We ran DFT-LDA on CuBS2 (I-42d) and found that its E_form is -0.51 eV per atom.
We ran DFT-LDA on CeTeH (P63/mmc) and found that its E_form is -1.12 eV per atom.
When TiNbMn4 (F-43m) is calculated with r²SCAN (remark: doubtful), the E_form is -0.04 eV per atom.
We ran MS0 on Sr5Ca3Ru2N8 (P1) (remark: doubtful: it includes the strain energy of another functional's geometry) and found that its E_form is -0.51 eV per atom.
When Sc3AgGa2 (P4/mmm) is calculated with r2SCAN+D3(BJ), the E_form is -0.56 eV per atom.
When YRbO2 (R-3m) is calculated with r²SCAN, the E_form is -2.75 eV per atom.
When MgHg4STe4 (Imm2) is calculated with MACE-MPA-0 (machine-learned potential), the E_form is -0.35 eV per atom.
When NbCo3S4 (P-43m) is calculated with SCAN (remark: not the ground state; doubtful: it includes the strain energy of another functional's geometry), the E_form is -0.59 eV per atom.
When Ag2CdSiSTe3 (Cm) is calculated with r2SCAN+SOC, the E_form is -0.29 eV per atom.
When HfNb3CN3 (Pm-3m) is calculated with BEEF-vdW, the E_form is -1.04 eV per atom.
When Cs2GeCl4Br2 (I4/mmm) is calculated with PET-MAD-S 1.6 (machine-learned potential), the E_form is -1.59 eV per atom.
We ran DFT-LDA on KCdSbBr6 (P312) and found that its E_form is -1.25 eV per atom.
When Ag2Hf2NbPO10 (C2) is calculated with r2SCAN+D3(BJ) (remark: doubtful: it includes the strain energy of another functional's geometry), the E_form is -2.58 eV per atom.
When stannite-type Cu2HgGeTe4 is calculated with MS2 (remark: doubtful: it includes the strain energy of another functional's geometry), the E_form is -0.10 eV per atom.
When LaAgSb (P-6m2) is calculated with HSE, the E_form is -0.88 eV per atom.
We ran HSE on WVC2 (Pmm2) and found that its E_form is -0.13 eV per atom.